Simulation summary

DFT (PBEsol) predicts that BaMgAu2Zn in C2 has a theoretical band gap E_g of 0.00 eV.